Ti2V2Si3Sn (No. 6) by DFT-PBE -> heat of formation -0.4 eV per atom